Task: estimate the DSH result for SiSeS (Pbcm, orthorhombic) (Pbcm order with 33% unlike pairs).
Answer: calculated band gap Eg 4.4 eV

Q: What does HSE06+D3(BJ) give for NbSnS4 (P2/m) (on the lattice of NbPtS4)?
A: The calculated band gap Eg is 0.0 eV.

Q: What does evGW0@PBEsol give for CdZrSi2O7 (C2, monoclinic)?
A: The calculated band gap Eg is 6.0 eV.

Q: What does DFT-HSE06 give for BAlPSb (I212121)?
A: The calculated band gap Eg is 0.8 eV.

Task: estimate the HSEsol result for Zr2MoGe6 (C222, orthorhombic).
Answer: calculated band gap Eg 0.0 eV

Measurements on unstrained In2S3 (β, I41/amd) find a band gap of 2.0 eV.
Task: estimate the DFT (LDA) result for In2S3 (R-3c) (+1% uniaxial strain along [11-20]).
Answer: calculated band gap Eg 0.2 eV

Task: estimate the WC result for Ni7AuSn8 (P-3m1, trigonal).
Answer: calculated band gap Eg 0.0 eV

Q: What does DFT-r2SCAN give for Cu2B2S3Se (Pc, monoclinic) (-1.5% uniaxial strain along [100])?
A: The calculated band gap Eg is 1.7 eV.